Calculated properties

Calculations on the gas-phase dissociative electron attachment e⁻ + SnCl2(OEt) → SnCl(OEt) + Cl⁻ with CCSD(T)//ωB97X-D3(BJ) (remark: not checked against measurements) yield a minimum energy thermochemically required for the reaction at 0 K of -1.80 eV.
With B2GP-PLYP-D3(BJ)//ωB97X-D3(BJ), we obtain for the gas-phase dissociative ionization e⁻ + SeCl(OSiMe3) → SeCl⁺ + OSiMe3 + 2 e⁻ (remark: not checked against measurements) a minimum energy thermochemically required for the reaction at 0 K of 12.18 eV.
With CCSD(T)//ωB97X-D3(BJ), we obtain for the gas-phase dissociative electron attachment e⁻ + Y(NH2)(OEt)2 → Y(OEt)2⁻ + NH2 (remark: not checked against measurements) a minimum energy thermochemically required for the reaction at 0 K of 3.08 eV.
Calculations on the dissociative (e,2e) ionization of gas-phase Cr(CO)4(N2) to N2⁺ and neutral Cr(CO)4 with B2GP-PLYP-D3(BJ)//ωB97X-D3(BJ) (remark: this method's mean absolute error is over its lab check's limit) yield a minimum energy thermochemically required for the reaction at 0 K of 16.61 eV.
With r2SCAN-D4//ωB97X-D3(BJ), we obtain for the gas-phase ion-pair formation e⁻ + Fe(chd)(CO)3 → Fe(CO)3⁻ + chd⁺ + e⁻ (chd: 1,3-cyclohexadiene) (remark: not checked against measurements; the double hybrid and the other functionals disagree; a ground state's spin is unsure) a minimum energy thermochemically required for the reaction at 0 K of 8.55 eV.
Calculations on the gas-phase dissociative ionization e⁻ + MoF5(NiPr2) → MoF5⁺ + NiPr2 + 2 e⁻ with B2GP-PLYP-D3(BJ)//ωB97X-D3(BJ) (remark: not checked against measurements) yield a minimum energy thermochemically required for the reaction at 0 K of 12.36 eV.
With r2SCAN-D4//ωB97X-D3(BJ), we obtain for the gas-phase dissociative ionization e⁻ + MnCp(CO)(OH2) → Mn(CO)(OH2) + Cp⁺ + 2 e⁻ (remark: not checked against measurements; a ground state's spin is unsure) a minimum energy thermochemically required for the reaction at 0 K of 11.61 eV.
Calculations on the gas-phase dissociative electron attachment e⁻ + Pt(OH)(hfac) → Pt(hfac)⁻ + OH (hfac: hexafluoroacetylacetonato) with PBE0-D3(BJ)//ωB97X-D3(BJ) (remark: not checked against measurements; a ground state's spin is unsure) yield a minimum energy thermochemically required for the reaction at 0 K of 1.42 eV.
With B2GP-PLYP-D3(BJ)//ωB97X-D3(BJ), we obtain for the gas-phase ion-pair formation e⁻ + W(CO)5(NMe3) → W(CO)4(NMe3)⁻ + CO⁺ + e⁻ (remark: not checked against measurements) a minimum energy thermochemically required for the reaction at 0 K of 14.65 eV.
With r2SCAN-D4//ωB97X-D3(BJ), we obtain for the gas-phase dissociative ionization e⁻ + CoH(cod) → Co(cod)⁺ + H + 2 e⁻ (cod: 1,5-cyclooctadiene) (remark: not checked against measurements; the double hybrid and the other functionals disagree; a ground state's spin is unsure) a minimum energy thermochemically required for the reaction at 0 K of 8.14 eV.
Calculations on the gas-phase ion-pair formation e⁻ + SiCl3(NEtMe) → SiCl2(NEtMe)⁺ + Cl⁻ + e⁻ with CCSD(T)//ωB97X-D3(BJ) (remark: not checked against measurements) yield a minimum energy thermochemically required for the reaction at 0 K of 7.76 eV.
Calculations on the gas-phase dissociative electron attachment e⁻ + MoO2(NH2)(iPr-amd) → MoO2(iPr-amd) + NH2⁻ (iPr-amd: N,N'-diisopropylacetamidinato) with r2SCAN-D4//ωB97X-D3(BJ) (remark: not checked against measurements) yield a minimum energy thermochemically required for the reaction at 0 K of 2.27 eV.
With CCSD(T)//ωB97X-D3(BJ), we obtain for the gas-phase dissociative ionization e⁻ + Ta(NEt)F3 → Ta(NEt)F2⁺ + F + 2 e⁻ (remark: not checked against measurements) a minimum energy thermochemically required for the reaction at 0 K of 14.41 eV.
Calculations on the reaction W(PF3)4(g) + e⁻ → W(PF3)3(g) + PF3⁻(g) with PBE0-D3(BJ)//ωB97X-D3(BJ) (remark: not checked against measurements) yield a minimum energy thermochemically required for the reaction at 0 K of 2.11 eV.
With PBE0-D3(BJ)//ωB97X-D3(BJ), we obtain for the gas-phase dissociative ionization e⁻ + BMe2(acac) → BMe2⁺ + acac + 2 e⁻ (acac: acetylacetonato) (remark: not checked against measurements) a minimum energy thermochemically required for the reaction at 0 K of 11.56 eV.
With CCSD(T)//ωB97X-D3(BJ), we obtain for the gas-phase dissociative ionization e⁻ + GeH(NMe2) → GeH + NMe2⁺ (rearranged) + 2 e⁻ (remark: not checked against measurements) a minimum energy thermochemically required for the reaction at 0 K of 9.14 eV.
With ωB97M-V//ωB97X-D3(BJ), we obtain for the gas-phase dissociative ionization e⁻ + Hf(NHtBu)(OMe)3 → Hf(NHtBu)(OMe)2 + OCH3⁺ (rearranged) + 2 e⁻ (remark: not checked against measurements) a minimum energy thermochemically required for the reaction at 0 K of 12.31 eV.
With CCSD(T)//ωB97X-D3(BJ), we obtain for the gas-phase dissociative ionization e⁻ + WO2(OMe)2 → WO2(OMe)⁺ + OCH3 + 2 e⁻ (remark: not checked against measurements) a minimum energy thermochemically required for the reaction at 0 K of 13.31 eV.
With B2GP-PLYP-D3(BJ)//ωB97X-D3(BJ), we obtain for the gas-phase ion-pair formation e⁻ + AlMe2(hmds) → AlMe(hmds)⁺ (rearranged) + CH3⁻ + e⁻ (hmds: bis(trimethylsilyl)amido) (remark: not checked against measurements) a minimum energy thermochemically required for the reaction at 0 K of 8.92 eV.
Calculations on the gas-phase dissociative electron attachment e⁻ + SiCl3(hmds) → SiCl3 + hmds⁻ (hmds: bis(trimethylsilyl)amido) with B2GP-PLYP-D3(BJ)//ωB97X-D3(BJ) (remark: not checked against measurements) yield a minimum energy thermochemically required for the reaction at 0 K of 2.29 eV.
With CCSD(T)//ωB97X-D3(BJ), we obtain for the gas-phase ion-pair formation e⁻ + AlCl2(dmae) → AlCl(dmae)⁺ + Cl⁻ + e⁻ (dmae: 2-dimethylaminoethoxo) (remark: not checked against measurements) a minimum energy thermochemically required for the reaction at 0 K of 7.48 eV.
Calculations on the gas-phase dissociative ionization e⁻ + BCpMe2 → BMe2 + Cp⁺ + 2 e⁻ with r2SCAN-D4//ωB97X-D3(BJ) (remark: not checked against measurements) yield a minimum energy thermochemically required for the reaction at 0 K of 11.57 eV.
Calculations on the gas-phase ion-pair formation e⁻ + W(CO)5(thf) → W(CO)4(thf)⁻ + CO⁺ + e⁻ (thf: tetrahydrofuran) with ωB97M-V//ωB97X-D3(BJ) (remark: not checked against measurements) yield a minimum energy thermochemically required for the reaction at 0 K of 14.76 eV.
Calculations on dissociative electron capture by gaseous NbCl5(C2H4) to give NbCl4(C2H4) + Cl⁻ with ωB97M-V//ωB97X-D3(BJ) (remark: not checked against measurements) yield a minimum energy thermochemically required for the reaction at 0 K of -0.91 eV.
With B2GP-PLYP-D3(BJ)//ωB97X-D3(BJ), we obtain for the gas-phase dissociative ionization e⁻ + Ru(NMe2)3 → Ru(NMe2)2 + NMe2⁺ (rearranged) + 2 e⁻ (remark: not checked against measurements) a minimum energy thermochemically required for the reaction at 0 K of 8.91 eV.
With PBE0-D3(BJ)//ωB97X-D3(BJ), we obtain for the gas-phase dissociative ionization e⁻ + TaCl4(Me-amd) → TaCl3(Me-amd)⁺ + Cl + 2 e⁻ (Me-amd: N,N'-dimethylacetamidinato) (remark: not checked against measurements) a minimum energy thermochemically required for the reaction at 0 K of 9.79 eV.
With ωB97M-V//ωB97X-D3(BJ), we obtain for the gas-phase dissociative ionization e⁻ + PtMe2(PMe3) → PtMe(PMe3) + CH3⁺ + 2 e⁻ (remark: not checked against measurements) a minimum energy thermochemically required for the reaction at 0 K of 12.05 eV.
With r2SCAN-D4//ωB97X-D3(BJ), we obtain for the gas-phase ion-pair formation e⁻ + InH(NMe2)2 → InH(NMe2)⁻ + NMe2⁺ (rearranged) + e⁻ (remark: not checked against measurements) a minimum energy thermochemically required for the reaction at 0 K of 6.58 eV.
Calculations on the gas-phase dissociative electron attachment e⁻ + PtCl2(tmeda) → PtCl(tmeda) + Cl⁻ (tmeda: tetramethylethylenediamine) with B2GP-PLYP-D3(BJ)//ωB97X-D3(BJ) (remark: not checked against measurements) yield a minimum energy thermochemically required for the reaction at 0 K of 0.55 eV.
With PBE0-D3(BJ)//ωB97X-D3(BJ), we obtain for the gas-phase ion-pair formation e⁻ + Sn(MeCp)2 → Sn(MeCp)⁺ + MeCp⁻ + e⁻ (remark: not checked against measurements) a minimum energy thermochemically required for the reaction at 0 K of 6.10 eV.
With r2SCAN-D4//ωB97X-D3(BJ), we obtain for the gas-phase ion-pair formation e⁻ + CrO2(OH)(OtBu) → CrO(OH)(OtBu)⁺ + O⁻ + e⁻ (remark: not checked against measurements; the double hybrid and the other functionals disagree) a minimum energy thermochemically required for the reaction at 0 K of 11.72 eV.
Calculations on electron-impact dissociative ionization of gaseous BCl2(hfac) to neutral BCl2 and a rearranged hfac⁺ cation, with 2 electrons leaving (hfac: hexafluoroacetylacetonato) with r2SCAN-D4//ωB97X-D3(BJ) (remark: not checked against measurements) yield a minimum energy thermochemically required for the reaction at 0 K of 15.33 eV.